strained cells' stresses (r2SCAN) run on scheelite-type PbWO4 (I41/a), temperature: 900, bands: hse06, carriers: electrons, doping: 19 finished: longitudinal modulus used as AMSET input = 111 GPa
strained cells' stresses (r2SCAN) run on LiLuSn (F-43m), temperature: 300, bands: hse06, carriers: holes, doping: 19 finished: longitudinal modulus used as AMSET input = 74 GPa